Simulation summary

non-crystalline In–Ga–Zn oxide with [In]:[Ga]:[Zn] = 1:4:1, Ga atom (bonded to 6 O; 3.61 Å from the defect) at interstitial H (charge -1; as a hydroxyl; nearest metals Ga at 2.5 Å, Ga at 2.6 Å, In at 2.8 Å, Ga at 2.8 Å and Ga at 3.6 Å) by DFT-r2SCAN (remark: such values missed their lab check; a learned potential made the glass; metals trap two of the electrons, and in HSE06 such forms are almost never as stable as charge +1) -> quadrupole interaction constant C_Q of the ⁷¹Ga nucleus -22.7 MHz, quadrupolar asymmetry parameter η_Q 0.30
amorphous Ga-Zn oxide (Ga:Zn = 5:1), Ga atom (bonded to 5 O at 1.88 to 2.07 Å), defect-free, quenched sample 5 by DFT-r2SCAN (remark: such values missed their lab check; a learned potential made the glass) -> quadrupole interaction constant C_Q of the ⁷¹Ga nucleus 9.3 MHz, quadrupolar asymmetry parameter η_Q 0.50
a-InGaO (In:Ga = 1:5), Ga atom (bonded to 4 O; 3.96 Å from the defect) at an O vacancy (charge 0; the missing O was bonded to 3 Ga; nearest metals Ga at 1.9 Å, Ga at 2.2 Å, Ga at 2.4 Å, Ga at 2.6 Å and Ga at 3.9 Å) by DFT-r2SCAN (remark: such values missed their lab check; a learned potential made the glass) -> quadrupole interaction constant C_Q of the ⁷¹Ga nucleus 32.4 MHz, quadrupolar asymmetry parameter η_Q 0.13
amorphous Ga2O3, Ga atom (bonded to 4 O; 3.01 Å from the defect) at an O vacancy holding one H (charge +1; as H on metal; the missing O was bonded to 3 Ga; nearest metals Ga at 1.7 Å, Ga at 1.9 Å, Ga at 2.3 Å, Ga at 3.0 Å and Ga at 3.7 Å) by DFT-r2SCAN (remark: such values missed their lab check; a learned potential made the glass) -> quadrupole interaction constant C_Q of the ⁷¹Ga nucleus 14.5 MHz, quadrupolar asymmetry parameter η_Q 0.64
non-crystalline In–Ga–Zn oxide with [In]:[Ga]:[Zn] = 1:3:2, Ga atom (bonded to 4 O; 2.96 Å from the defect) at an O vacancy holding two H (charge 0; as two H on metals; the missing O was bonded to 2 Ga and 2 Zn; nearest metals Zn at 1.9 Å, Ga at 2.0 Å, Ga at 2.1 Å, Zn at 2.4 Å and Zn at 3.4 Å) by DFT-r2SCAN (remark: such values missed their lab check; a learned potential made the glass) -> quadrupole interaction constant C_Q of the ⁷¹Ga nucleus -18.7 MHz, quadrupolar asymmetry parameter η_Q 0.81
amorphous InGaZnO4 (cooled at 3 K/ps), Ga atom (bonded to 4 O; 2.44 Å from the defect) at an O vacancy (charge 0; the missing O was bonded to 2 In and 1 Ga; nearest metals In at 1.4 Å, In at 2.3 Å, Ga at 2.4 Å, In at 3.1 Å and Zn at 3.2 Å) by HSE06 on r²SCAN geometries (remark: such values missed their lab check; a learned potential made the glass) -> quadrupole interaction constant C_Q of the ⁷¹Ga nucleus -29.7 MHz
a-GaZnO (Ga:Zn = 2:1), Ga atom (bonded to 4 O; 3.15 Å from the defect) at an O vacancy holding one H (charge +1; as H on metal; the missing O was bonded to 2 Ga and 1 Zn; nearest metals Ga at 1.7 Å, Zn at 3.0 Å, Ga at 3.0 Å, Ga at 3.2 Å and Ga at 3.5 Å) by LAK on r²SCAN geometries (remark: such values missed their lab check; a learned potential made the glass; includes a lasting rearrangement of the glass) -> quadrupole interaction constant C_Q of the ⁷¹Ga nucleus 15.7 MHz
a-GaZnO (Ga:Zn = 1:1), Ga atom (bonded to 4 O; 3.50 Å from the defect) at an O vacancy (charge +2; the missing O was bonded to 2 Ga and 1 Zn; nearest metals Zn at 2.0 Å, Ga at 2.2 Å, Ga at 2.9 Å, Zn at 3.3 Å and Ga at 3.5 Å) by HSE06 on r²SCAN geometries (remark: such values missed their lab check; a learned potential made the glass) -> quadrupole interaction constant C_Q of the ⁷¹Ga nucleus 19.1 MHz
a-InGaO (In:Ga = 1:2), Ga atom (neighbours O at 1.81, 1.82, 1.84 and 1.92 Å; nearest metal Ga at 2.91 Å; 2.51 Å from the defect) at interstitial H (charge +1; as a hydroxyl; nearest metals Ga at 2.5 Å, In at 2.6 Å, Ga at 2.7 Å, Ga at 2.8 Å and In at 3.2 Å) by HSE06 on r²SCAN geometries (remark: such values missed their lab check; a learned potential made the glass; the sign means little, as η is near 1) -> quadrupole interaction constant C_Q of the ⁷¹Ga nucleus -24.0 MHz, quadrupolar asymmetry parameter η_Q 0.94
non-crystalline In–Ga–Zn oxide with [In]:[Ga]:[Zn] = 1:2:1, Ga atom (bonded to 4 O; 2.47 Å from the defect) at an O vacancy holding two H (charge +2; as one H on metal and a hydroxyl; the missing O was bonded to 1 In, 1 Ga and 1 Zn; nearest metals Zn at 1.9 Å, Ga at 2.1 Å, In at 2.9 Å, Ga at 3.3 Å and Ga at 3.3 Å) by LAK on r²SCAN geometries (remark: such values missed their lab check; a learned potential made the glass) -> quadrupole interaction constant C_Q of the ⁷¹Ga nucleus -21.6 MHz
non-crystalline In–Ga–Zn oxide with [In]:[Ga]:[Zn] = 2:3:1, Ga atom (bonded to 4 O; to 5 O without the defect; 2.63 Å from the defect) at an O vacancy with one H 2.9 Å away (charge -1; as H on metal; the missing O was bonded to 2 In and 2 Ga; the metals nearest to the vacant site are Zn at 0.9 Å, In at 2.2 Å, In at 2.4 Å, Ga at 2.6 Å and Zn at 3.4 Å) by HSE06 on r²SCAN geometries (remark: such values missed their lab check; a learned potential made the glass; metals trap two of the electrons, and in HSE06 such forms are almost never as stable as charge +1) -> quadrupole interaction constant C_Q of the ⁷¹Ga nucleus 22.0 MHz
a-GaZnO (Ga:Zn = 1:2), Ga atom (bonded to 4 O; 3.17 Å from the defect) at interstitial H (charge -1; as H on metal; nearest metals Zn at 1.6 Å, Zn at 1.8 Å, Ga at 3.2 Å, Ga at 3.4 Å and Zn at 3.5 Å) by HSE06 on r²SCAN geometries (remark: such values missed their lab check; a learned potential made the glass; usually not the lowest form at this charge; includes a lasting rearrangement of the glass) -> quadrupole interaction constant C_Q of the ⁷¹Ga nucleus 24.6 MHz
amorphous In-Ga oxide (In:Ga = 1:1), Ga atom (bonded to 4 O at 1.80 to 1.91 Å), defect-free, quenched sample 8 by DFT-r2SCAN (remark: such values missed their lab check; a learned potential made the glass; the sign means little, as η is near 1) -> quadrupole interaction constant C_Q of the ⁷¹Ga nucleus -16.2 MHz, quadrupolar asymmetry parameter η_Q 0.92
a-InGaO (In:Ga = 2:1), Ga atom (bonded to 4 O; 3.36 Å from the defect) at an O vacancy with one H 4.4 Å away (charge +1; as H on metal; the missing O was bonded to 1 In and 2 Ga; the metals nearest to the vacant site are Ga at 2.1 Å, Ga at 2.5 Å, In at 2.7 Å, In at 3.1 Å and Ga at 3.2 Å) by DFT-r2SCAN (remark: such values missed their lab check; a learned potential made the glass; the sign means little, as η is near 1) -> quadrupole interaction constant C_Q of the ⁷¹Ga nucleus 17.2 MHz, quadrupolar asymmetry parameter η_Q 0.95